DFT results

1. cubic ZrMnRhGe (#216): HSE06 hybrid DFT computed Eg (direct) 1.562 eV, VRH shear modulus G 105.5 GPa, Hill Young's modulus EH 269.1 GPa, C11 336.9 GPa, C12 130.5 GPa, C44 107.1 GPa
2. C6Al2Cl10N2S4 (P-1), +2% uniaxial strain along [001]: DD-r²SCANH computed Eg (direct) 2.547 eV